crystal	space group	system	method	remark	hole mass (harmonic mean over directions) [m_e]
Al3Nb3N8	Pm	lattice parameters set to Al3V3N8 values	rev-vdW-DF2	-	1.287
HfZrO4	Pc	biaxially strained by -4.5% in the (001) plane	DFT-PBEsol	doubtful	1.361
Pb2BiTaO6	I4/m	-	DFT-PBE	-	0.451
MnSnCl6	R3	biaxially strained by +1% in the (0001) plane	rev-vdW-DF2	doubtful	5.138